{"compound": "seifertite (SiO2)", "space_group": "Pbcn", "system": "neutral Si vacancy, 24-atom cell", "method": "DFT-PBE", "net spin moment of the cell [μB]": 4, "largest spin moment on one atom [μB]": 0.455}
{"compound": "CuCrBr4", "space_group": "P2/m", "system": "Se substituting for Br (next to 1 Cr and 2 Cu), 1 in 16", "method": "HSEsol", "net spin moment of the cell [μB]": 11, "largest spin moment on one atom [μB]": 3.032}
{"compound": "c-boron phosphide", "system": "neutral V_B defect, 54-atom cell", "method": "DFT-PBEsol", "remark": "doubtful", "net spin moment of the cell [μB]": 0.183, "largest spin moment on one atom [μB]": 0.014}
{"compound": "ordered Hf0.75Ti0.25O2", "space_group": "I-42m, tetragonal", "system": "neutral F_i defect, 24-atom cell", "method": "DFT-PBE", "net spin moment of the cell [μB]": 1, "largest spin moment on one atom [μB]": 0.519}
{"compound": "BiSb3Se3Te3", "space_group": "Cm, monoclinic", "system": "Br_Se defect (next to 6 Sb), 1 in 9", "method": "PBEsol+D3", "remark": "doubtful", "net spin moment of the cell [μB]": 0.018, "largest spin moment on one atom [μB]": 0.001}
{"compound": "In2AlN3", "space_group": "P3m1", "system": "C substituting for N (site 1 of 6), 5.56% C", "method": "DFT-PBE", "remark": "doubtful", "net spin moment of the cell [μB]": 0.999}
{"compound": "ClKO3 phase II", "system": "Ba_K defect, 1 in 7", "method": "DFT-PBE", "remark": "doubtful", "net spin moment of the cell [μB]": 0.942}
{"compound": "BeO2Zn", "space_group": "I-42d, tetragonal", "system": "Au_Zn defect, 1 in 10", "method": "DFT-PBEsol", "net spin moment of the cell [μB]": 1, "largest spin moment on one atom [μB]": 0.394}
{"compound": "cubic aluminum trifluoride", "system": "neutral V_F defect, 32-atom cell", "method": "DFT-PBEsol", "net spin moment of the cell [μB]": 1, "largest spin moment on one atom [μB]": 0.076}
{"compound": "InN5Sc3Y", "space_group": "Cm, monoclinic", "system": "neutral V_Sc defect (site 3 of 3), 30-atom cell", "method": "LAK", "remark": "doubtful: the moment doesn't fit the electron count, so bands are partly filled on this k-mesh", "net spin moment of the cell [μB]": 2.308, "largest spin moment on one atom [μB]": 0.297}
{"compound": "Na2MoO4", "space_group": "I41/amd", "system": "V substituting for Mo, 1 in 4", "method": "DFT-PBE", "net spin moment of the cell [μB]": 1, "largest spin moment on one atom [μB]": 0.210}
{"compound": "GaN5Sr6", "space_group": "P63/mcm, hexagonal", "system": "neutral Cu_i defect, 24-atom cell", "method": "DFT-PBEsol", "remark": "doubtful", "net spin moment of the cell [μB]": 0.171, "largest spin moment on one atom [μB]": 0.035}
{"compound": "Cd2S3SeZn2", "space_group": "P3m1, trigonal", "system": "neutral V_Cd defect (site 1 of 2), 32-atom cell", "method": "r2SCAN+D3(BJ)-ATM", "remark": "doubtful: the moment doesn't fit the electron count, so bands are partly filled on this k-mesh", "net spin moment of the cell [μB]": 1.556, "largest spin moment on one atom [μB]": 0.233}
{"compound": "Ge3N8Si2Sn", "space_group": "Imm2, orthorhombic", "system": "B_Si defect, 1 in 4", "method": "PBE+D3(BJ)", "net spin moment of the cell [μB]": 1, "largest spin moment on one atom [μB]": 0.400}
{"compound": "O5TaV", "space_group": "Pnma, orthorhombic", "system": "Zr_Ta defect, 1 in 4", "method": "hybrid DFT (HSE06)", "remark": "doubtful", "net spin moment of the cell [μB]": 0.995}
{"compound": "SnSiO4", "space_group": "P21", "system": "N substituting for O (site 7 of 8), 1 in 16", "method": "DFT-PBE", "net spin moment of the cell [μB]": 1, "largest spin moment on one atom [μB]": 0.545}
{"compound": "HgSeTe2Zn2", "space_group": "P3m1, trigonal", "system": "Mn_Zn defect (next to 3 Se and 1 Te), 1 in 8", "method": "DFT-PBE", "remark": "doubtful", "net spin moment of the cell [μB]": 5.001, "largest spin moment on one atom [μB]": 4.186}
{"compound": "tetragonal lead titanium oxide", "space_group": "P4mm, tetragonal", "system": "In_Pb defect, 16.7% In", "method": "DFT-PBE", "net spin moment of the cell [μB]": 1}
{"compound": "ordered Ge2.5Si0.5N4", "space_group": "Pm, monoclinic", "system": "In_Ge defect (site 3 of 5), 10% In", "method": "DFT (LDA)", "remark": "doubtful: the moment doesn't fit the electron count, so bands are partly filled on this k-mesh", "net spin moment of the cell [μB]": 0.700, "largest spin moment on one atom [μB]": 0.232}
{"compound": "AgS2Sc", "space_group": "R3m, rhombohedral", "system": "neutral V_Sc defect, 28-atom cell", "method": "DFT-PBE", "remark": "doubtful", "net spin moment of the cell [μB]": 0.454, "largest spin moment on one atom [μB]": 0.030}
{"compound": "Al2SeS", "system": "neutral Al-on-Se antisite in a sheet, 36-atom cell", "method": "rSCAN", "net spin moment of the cell [μB]": 1, "largest spin moment on one atom [μB]": 0.057}
{"compound": "BrCN3Y2", "space_group": "Cmmm, orthorhombic", "system": "O_N defect (next to 4 Y), 1 in 12", "method": "DFT-PBEsol", "remark": "doubtful", "net spin moment of the cell [μB]": 0.184, "largest spin moment on one atom [μB]": 0.021}
{"compound": "rutile-type magnesium hydride", "system": "neutral V_H defect, 48-atom cell", "method": "DFT-PBEsol", "net spin moment of the cell [μB]": 1, "largest spin moment on one atom [μB]": 0.016}
{"compound": "ordered Sn0.2Si0.8C", "space_group": "P3m1, trigonal", "system": "neutral F_i defect, 30-atom cell", "method": "DFT (r2SCAN)", "remark": "doubtful", "net spin moment of the cell [μB]": 0.095, "largest spin moment on one atom [μB]": 0.017}